DFT results

When O vacancy decorated with 2 F atoms near the amorphous Al<sub>2</sub>O<sub>3</sub>/amorphous SiO<sub>2</sub> interface (1.2 Å into the amorphous Al2O3 from interface 1) is calculated with HSE06 hybrid DFT (remark: one site in one model; shallow levels aren't counted; includes a wider rearrangement of the stack), the charge state stable throughout the band gap of amorphous Al<sub>2</sub>O<sub>3</sub> is 0.00 e.